Computed values

We ran DFT-r2SCAN on the lithium strontium tantalum oxide Li<sub>2</sub>SrTa<sub>2</sub>O<sub>7</sub> (I4/mmm) and found that its separation ΔE between the top valence band and the next lower band at the hole band edge is 0.14 eV, its minimum energy separation to the next conduction band for states near the CBM is 0.10 eV and its minimum VB1–VB2 splitting over states near the VBM is 0.00 eV.
When the sodium bismuth telluride Na<sub>5</sub>Bi<sub>4</sub>Te (Pmmm) is calculated with optB86b-vdW, the atomic volume is 30.3 Å3/atom.